Simulation summary

hybrid DFT (HSE06) gives Sr2(O2)Cl2 (C2/m, no. 12) a calculated band gap E_g of 5.37 eV.